Computed values

1. CH₂ on the TiN(111) surface passivated by a complete layer of NH where the next N layer would be, molecularly adsorbed at 1.08 per nm²: r2SCAN+rVV10 (remark: an idealized termination; at best metastable, as a reacted form is lower in r2SCAN+rVV10) length of the shortest adsorbate-to-surface C-Ti bond 2.13 Å, length of the shortest adsorbate-to-surface C-N bond 1.42 Å, largest change in carbon-hydrogen bond length on adsorption 0.016 Å
2. Mo(CO)₆ adsorbed on the clean C54 TiSi₂(001) surface, molecularly adsorbed at 0.64 per nm²: r2SCAN+rVV10 (remark: the thin slab distorts; the surface is metastable, as it has a lower form; at best metastable, as a reacted form is lower in r2SCAN+rVV10) length of the shortest adsorbate-to-surface C-Ti bond 2.13 Å, length of the shortest adsorbate-to-surface O-Ti bond 2.14 Å, length of the shortest adsorbate-to-surface C-Si bond 1.90 Å, length of the shortest adsorbate-to-surface O-Si bond 1.76 Å, largest change in carbon-oxygen bond length on adsorption 0.342 Å, largest change in molybdenum-carbon bond length on adsorption 0.209 Å